formula  case  functional  remark  no. of broken back bonds (whole cell)
initially bare HfN(100), after adsorbing 14.7 F per nm²  0.81 nm² cell  r²SCAN+rVV10  a rebuilt layer, which a real surface needn't reach; r2SCAN+rVV10's magnetism here may be an artefact  9
(1-102)-oriented α-phase Al2O3 (initially adsorbate-free) with 2 F substituted per O removed, at 8.2 O removed per nm²  1.22 nm² surface cell  r²SCAN+rVV10  a rebuilt layer, which a real surface needn't reach  3
initially bare α-quartz SiO2(0001), closed by siloxane bridges, after replacing 3.5 O per nm² by S  1.44 nm² surface cell  r²SCAN+rVV10  -  0
rearranged clean β-Si3N4(0001) + 2.7 H(ads) per nm²  1.50 nm² surface cell  r²SCAN+rVV10  -  0
Ge(110), with one H on each top Ge atom, after adsorbing 1.5 H per nm²  1.36 nm² cell  r²SCAN+rVV10  a rebuilt layer, which a real surface needn't reach  1
initially bare Rh(100), after adsorbing 0.9 F per nm²  1.15 nm² cell  r²SCAN+rVV10  its electronic state is in doubt  0
AlN(0001) (0.75 ML NH2 and 0.25 ML NH3 filling the Al top sites) + 8.0 HCl adsorbed per nm²  1.00 nm² surface cell  r²SCAN+rVV10  the polar slab has an unscreened field  0
Ru(10-10) slab, initially bare, with H surface coverage of 1.1 atoms per square nanometre  0.92 nm² surface cell  r²SCAN+rVV10  r2SCAN+rVV10's magnetism here may be an artefact  0